Simulation summary

When a Zn-for-Ni substitution (site 2 of 5) in NbMoNi14 in P4/mmm (1 of 28 replaced) is calculated with PBEsol, the unit-cell parameter a is 5.026 Å, the c lattice constant is 7.011 Å, the ⟨d⟩ from the doped site to its 12 NNs is 2.501 Å and the ΔV_atom/V_atom is 0.510 %.
We ran HSE06 on MgZrN2 in I41/amd and found that its unit-cell parameter a is 4.440 Å, its c lattice constant is 9.201 Å, its density ρ is 5.256 g/cm3, its average nearest-neighbor distance is 2.206 Å and its minimum interatomic distance is 2.201 Å.
We ran PBEsol on a thin film exposing the (11-20) face of BaAuSn (thickness t ≈ 12 Å) and found that its unit-cell parameter a is 4.321 Å, its unit-cell parameter b is 8.414 Å, its average nearest-neighbor distance is 2.969 Å and its z_max − z_min of the atomic positions is 10.15 Å.
We ran r²SCAN on La3YIn4 in P4/mmm and found that its unit-cell parameter a is 3.880 Å and its c lattice constant is 15.85 Å.